Simulation summary

Compound & Space group & Case & Method & max. atomic spin moment ms [Bohr magnetons] & experiment \\
\hline
TiHf2NbO8 & C2/m & - & DFT (r2SCAN) & 0.634 & - \\
Ge3Si3N8 & Pm, monoclinic & neutral silicon monovacancy (V_Si) (site 3 of 3), supercell size: 28 atoms & DFT-PBE & 0.863 & - \\
chromium silicon tritelluride (CrSiTe3) & R-3, rhombohedral & two-dimensional (2D) nanosheet, N = 3 layers & DFT (LDA) & 3.568 & - \\
MgNiO2 & R-3m, rhombohedral & - & DFT (r2SCAN) & 1.648 & - \\
La3GdPt4Bi4 & P-43m, cubic & - & DFT (r2SCAN) & 7.054 & - \\
CdCl2-type cobaltous chloride & R-3m, rhombohedral & two-dimensional (2D) nanosheet, N = 4 layers & LDA (VWN) & 2.468 & - \\
Mo3VS8 & Imm2, orthorhombic & substitutional niobium impurity at the molybdenum site (Nb_Mo) (site 2 of 2), 1 out of 6 & PBE+D3(BJ) & 0.189 & - \\
cubic aluminium antimonide & - & neutral antimony monovacancy (V_Sb), supercell size: 32 atoms & LAK & 0.057 & - \\
ScBiFe2O6 & R3 & - & DFT-PBE & 3.720 & - \\
Ni2PdAu & Pmm2, orthorhombic & - & DFT-PBEsol & 0.738 & - \\
R-phase bismuth iron oxide & - & - & WC & 3.503 & ordered moment 3.75 μB (R3c, for Fe) \\
Mn6AlGaC2 & Fm-3m, cubic & - & DFT (r2SCAN) & 3.327 & - \\
(10-10)-oriented MgGdGa surface & P-62m, hexagonal & t_film = 18.8 Å & DFT-PBEsol & 7.051 & - \\
As2FeAlO6 & R3m, rhombohedral & - & PBEsol0 & 4.215 & - \\
TiVO4 & P21/m & - & DFT-PBE & 0.672 & - \\
chromic bromide (CrBr3) & R-3, rhombohedral & two-dimensional (2D) nanosheet, N = 3 layers & rev-vdW-DF2 & 2.905 & - \\